Calculated properties

We ran harmonic transition-state theory on r2SCAN+rVV10//rev-vdW-DF2 on cyclo[CH2CH2CH2CH2CH]* ⟶ cyclo[CH2CH2CH2CHCH]* + H* on RuAl(100) with Al termination (remark: the same calculation in rev-vdW-DF2 missed its lab check on barriers) and found that its 200 °C forward rate constant, log10(k/s⁻¹) is 1.9, its 300 °C forward rate constant, log10(k/s⁻¹) is 3.9, its 400 °C forward rate constant, log10(k/s⁻¹) is 5.3 and its log10 of the backward rate constant in site⁻¹ s⁻¹ at 300 °C and unit coverages is 8.4.